Simulation summary

1. MoO<sub>2</sub>Cl<sub>2</sub>(ads) → MoOCl<sub>2</sub>(ads) + O(ads) on Mo(321) at a Cl precoverage of 7.2 nm⁻², 1.11 nm² cell: rev-vdW-DF2 (remark: the layer rearranges into a higher form than its reference, and a lower one may exist) Mo-O distance in the transition state (breaking bond) 2.64 Å, magnitude of the transition state's imaginary frequency (rigid slab) 150 cm-1, net Bader charge on the adsorbate in the transition state -2.21 e, zero-point correction to the forward barrier -0.03 eV
2. MoO<sub>2</sub>I* → MoOI* + O* on the Si-terminated Mo<sub>5</sub>Si<sub>3</sub>(110) surface: rev-vdW-DF2 (remark: the saddle has no imaginary mode on a rigid slab) Mo-O distance in the transition state (breaking bond) 2.78 Å, net Bader charge on the adsorbate in the transition state -0.87 e, zero-point correction to the forward barrier -0.02 eV
3. the reaction MoO2Cl2* → MoOCl2* + O* on Si-terminated Mo3Si(110) precovered with 17.7 Mo per nm², 1.35 nm² cell: rev-vdW-DF2 (remark: the barrier may be far too high, as the path may not begin at the reactant's lowest pose) Mo-O distance in the transition state (breaking bond) 2.51 Å, magnitude of the transition state's imaginary frequency (rigid slab) 136 cm-1, net Bader charge on the adsorbate in the transition state -2.43 e, zero-point correction to the forward barrier -0.01 eV